{"formula": "polar orthorhombic Hf0.5Zr0.5O2(001) thin film (space group Pca2_1) with rhodium (001) top and bottom electrodes shorted together", "case": "8 cation planes thick, ordered alloy, fcc Rh strained to fit the film, abrupt single-domain model, polarization counted from cubic fluorite", "xc": "TASK on r²SCAN+rVV10 geometries", "remark": "the same calculation in HSE06 missed its lab check; the electrode is strained by up to 6.2%; an electrode reconstructed", "electron injection barrier at the electrode from which the polarization points away [eV]": 2.65, "Schottky barrier for electrons ΦBn (P toward the contact) [eV]": 3.09, "Schottky barrier for holes ΦBp (P away from the contact) [eV]": 2.69, "hole barrier height for polarization directed toward the interface [eV]": 2.25}
{"formula": "short-circuited capacitor of tetragonal P4mm KNbO3(001) with Rh-terminated RhAl(001) electrodes", "case": "17 cation planes thick, ending in NbO2, CsCl-type RhAl strained to fit the film, abrupt single-domain model", "xc": "r²SCAN+rVV10", "remark": "the same calculation in HSE06 missed its lab check; the electrode is strained by up to 5.6%; sensitive to the k-mesh; carriers spilled into the film in r2SCAN+rVV10, so barriers and fields reflect a pinned band edge, not the interface", "electron injection barrier at the electrode from which the polarization points away [eV]": -0.08, "Schottky barrier for electrons ΦBn (P toward the contact) [eV]": -0.45, "Schottky barrier for holes ΦBp (P away from the contact) [eV]": 2.06, "hole barrier height for polarization directed toward the interface [eV]": 2.43}
{"formula": "a shorted capacitor of wurtzite AlN (0001) between LaO-ended LaNiO3(001) electrodes", "case": "8 cation planes thick, cubic perovskite LaNiO3 strained to fit the film, abrupt single-domain model", "xc": "r²SCAN+rVV10", "remark": "the same calculation in HSE06 missed its lab check; an electrode reconstructed; a band edge is near the Fermi level in r2SCAN+rVV10, so carriers may spill into the film", "electron injection barrier at the electrode from which the polarization points away [eV]": 4.59, "Schottky barrier for electrons ΦBn (P toward the contact) [eV]": 0.17, "Schottky barrier for holes ΦBp (P away from the contact) [eV]": 0.18, "hole barrier height for polarization directed toward the interface [eV]": 4.60}
{"formula": "a shorted capacitor of tetragonal (P4mm) PbTiO3 (001) between Pt(001) electrodes", "case": "16 cation planes thick, ending in TiO2 below and PbO above, fcc Pt strained to fit the film, abrupt single-domain model, polarized away from the top interface", "xc": "LDA on r²SCAN+rVV10 geometries", "remark": "the same calculation in HSE06 missed its lab check; a band edge is near the Fermi level in r2SCAN+rVV10, so carriers may spill into the film", "electron injection barrier at the electrode from which the polarization points away [eV]": 0.94, "Schottky barrier for electrons ΦBn (P toward the contact) [eV]": -0.09, "Schottky barrier for holes ΦBp (P away from the contact) [eV]": 0.65, "hole barrier height for polarization directed toward the interface [eV]": 1.68}
{"formula": "MFM capacitor at V = 0 (film: Pca21 HfO2 (001), both electrodes: Re (0001))", "case": "8 cation planes thick, hcp Re strained to fit the film, abrupt single-domain model, polarization counted from cubic fluorite", "xc": "PBEsol on r²SCAN+rVV10 geometries", "remark": "the same calculation in HSE06 missed its lab check; the electrode is strained by up to 5.3%", "electron injection barrier at the electrode from which the polarization points away [eV]": 1.35, "Schottky barrier for electrons ΦBn (P toward the contact) [eV]": 2.33, "Schottky barrier for holes ΦBp (P away from the contact) [eV]": 3.11, "hole barrier height for polarization directed toward the interface [eV]": 2.13}
{"formula": "zero-bias junction of w-GaN(0001) with Si-terminated NiSi2(111) on both sides", "case": "8 cation planes thick, fluorite-type NiSi2 strained to fit the film, abrupt single-domain model", "xc": "PBEsol with a finer k-mesh on r²SCAN+rVV10 geometries", "remark": "the same calculation in HSE06 missed its lab check; carriers spilled into the film in r2SCAN+rVV10, so barriers and fields reflect a pinned band edge, not the interface; in GaN, electron barriers came out too high and hole barriers too low", "electron injection barrier at the electrode from which the polarization points away [eV]": -0.34, "Schottky barrier for electrons ΦBn (P toward the contact) [eV]": 0.63, "Schottky barrier for holes ΦBp (P away from the contact) [eV]": 2.23, "hole barrier height for polarization directed toward the interface [eV]": 1.26}
{"formula": "a shorted capacitor of tetragonal (P4mm) PbTiO3 (001) between RuO2-ended SrRuO3(001) electrodes", "case": "9 cation planes thick, ending in PbO, cubic perovskite SrRuO3 strained to fit the film, abrupt single-domain model", "xc": "LDA on r²SCAN+rVV10 geometries", "remark": "the same calculation in HSE06 missed its lab check; the film is so thin that its interfaces distort its middle; a band edge may be pinned at the Fermi level", "electron injection barrier at the electrode from which the polarization points away [eV]": 0.62, "Schottky barrier for electrons ΦBn (P toward the contact) [eV]": 0.07, "Schottky barrier for holes ΦBp (P away from the contact) [eV]": 0.85, "hole barrier height for polarization directed toward the interface [eV]": 1.41}
{"formula": "a shorted capacitor of tetragonal (P4mm) BaTiO3 (001) between RuO2-ended SrRuO3(001) electrodes", "case": "17 cation planes thick, ending in BaO, cubic perovskite SrRuO3 strained to fit the film, abrupt single-domain model, with Ca in place of all the outermost cations at its top interface, polarized toward the top interface", "xc": "TASK on r²SCAN+rVV10 geometries", "remark": "the same calculation in HSE06 missed its lab check; sensitive to spin", "electron injection barrier at the electrode from which the polarization points away [eV]": 1.32, "Schottky barrier for electrons ΦBn (P toward the contact) [eV]": 0.49, "Schottky barrier for holes ΦBp (P away from the contact) [eV]": 1.28, "hole barrier height for polarization directed toward the interface [eV]": 2.11}
{"formula": "polar Pca2_1 HfO2(001) slab between the O faces of two RuO2(100) electrodes shorted together", "case": "8 cation planes thick, rutile RuO2 strained to fit the film, abrupt single-domain model, polarization counted from cubic fluorite", "xc": "r²SCAN+rVV10", "remark": "the same calculation in HSE06 missed its lab check; an electrode reconstructed; sensitive to spin", "electron injection barrier at the electrode from which the polarization points away [eV]": 4.08, "Schottky barrier for electrons ΦBn (P toward the contact) [eV]": 2.37, "Schottky barrier for holes ΦBp (P away from the contact) [eV]": 0.85, "hole barrier height for polarization directed toward the interface [eV]": 2.56}
{"formula": "zero-bias junction of w-Al0.67Sc0.33N(0001) with Zr-terminated ZrN(111) on both sides", "case": "8 cation planes thick, ordered alloy with zigzag chains of the rarer cation, rock-salt ZrN strained to fit the film, abrupt single-domain model", "xc": "HSE06 band edges on the r²SCAN+rVV10 line-up", "remark": "this method missed its lab check", "electron injection barrier at the electrode from which the polarization points away [eV]": 1.14, "Schottky barrier for electrons ΦBn (P toward the contact) [eV]": 0.70, "Schottky barrier for holes ΦBp (P away from the contact) [eV]": 2.98, "hole barrier height for polarization directed toward the interface [eV]": 3.42}
{"formula": "short-circuited capacitor of tetragonal P4mm PbTiO3(001) with Rh-terminated RhAl(001) electrodes", "case": "17 cation planes thick, ending in PbO, CsCl-type RhAl strained to fit the film, abrupt single-domain model", "xc": "r²SCAN+rVV10", "remark": "the same calculation in HSE06 missed its lab check; the electrode is strained by up to 7.8%", "electron injection barrier at the electrode from which the polarization points away [eV]": 0.88, "Schottky barrier for electrons ΦBn (P toward the contact) [eV]": 0.63, "Schottky barrier for holes ΦBp (P away from the contact) [eV]": 1.16, "hole barrier height for polarization directed toward the interface [eV]": 1.41}
{"formula": "wurtzite AlN(0001) thin film sandwiched between TiN(110) electrodes under short-circuit conditions", "case": "8 cation planes thick, rock-salt TiN strained to fit the film, abrupt single-domain model", "xc": "TASK on r²SCAN+rVV10 geometries", "remark": "the same calculation in HSE06 missed its lab check; the electrode is strained by up to 6.0%", "electron injection barrier at the electrode from which the polarization points away [eV]": 4.39, "Schottky barrier for electrons ΦBn (P toward the contact) [eV]": 2.83, "Schottky barrier for holes ΦBp (P away from the contact) [eV]": 1.58, "hole barrier height for polarization directed toward the interface [eV]": 3.14}
{"formula": "short-circuited capacitor of tetragonal P4mm PbTiO3(001) with Ir-terminated IrAl(001) electrodes", "case": "17 cation planes thick, ending in PbO, CsCl-type IrAl strained to fit the film, abrupt single-domain model", "xc": "spin-polarized r²SCAN+rVV10 on geometries relaxed without spin", "remark": "the same calculation in HSE06 missed its lab check; the electrode is strained by up to 8.3%; sensitive to the k-mesh", "electron injection barrier at the electrode from which the polarization points away [eV]": 0.82, "Schottky barrier for electrons ΦBn (P toward the contact) [eV]": 0.82, "Schottky barrier for holes ΦBp (P away from the contact) [eV]": 1.22, "hole barrier height for polarization directed toward the interface [eV]": 1.21}
{"formula": "polar Pca2_1 HfO2(001) slab between the Ti faces of two TiN(111) electrodes shorted together", "case": "8 cation planes thick, rock-salt TiN strained to fit the film, abrupt single-domain model, polarization counted from cubic fluorite", "xc": "PBEsol on r²SCAN+rVV10 geometries", "remark": "the same calculation in HSE06 missed its lab check", "electron injection barrier at the electrode from which the polarization points away [eV]": 1.02, "Schottky barrier for electrons ΦBn (P toward the contact) [eV]": 1.03, "Schottky barrier for holes ΦBp (P away from the contact) [eV]": 3.37, "hole barrier height for polarization directed toward the interface [eV]": 3.37}
{"formula": "T-phase (P4mm) KNbO3 (001) layer between two grounded Pt (001) contacts", "case": "17 cation planes thick, ending in NbO2, fcc Pt strained to fit the film, abrupt single-domain model", "xc": "PBEsol with a finer k-mesh on r²SCAN+rVV10 geometries", "remark": "the same calculation in HSE06 missed its lab check; sensitive to the k-mesh; carriers spilled into the film in r2SCAN+rVV10, so barriers and fields reflect a pinned band edge, not the interface", "electron injection barrier at the electrode from which the polarization points away [eV]": 0.06, "Schottky barrier for electrons ΦBn (P toward the contact) [eV]": -0.36, "Schottky barrier for holes ΦBp (P away from the contact) [eV]": 1.49, "hole barrier height for polarization directed toward the interface [eV]": 1.91}
{"formula": "MFM capacitor at V = 0 (film: Pca21 ZrO2 (001), both electrodes: Ti (0001))", "case": "8 cation planes thick, hcp Ti strained to fit the film, abrupt single-domain model, polarization counted from cubic fluorite", "xc": "TASK on r²SCAN+rVV10 geometries", "remark": "the same calculation in HSE06 missed its lab check; the film became distorted at an interface", "electron injection barrier at the electrode from which the polarization points away [eV]": 0.83, "Schottky barrier for electrons ΦBn (P toward the contact) [eV]": 0.69, "Schottky barrier for holes ΦBp (P away from the contact) [eV]": 4.27, "hole barrier height for polarization directed toward the interface [eV]": 4.41}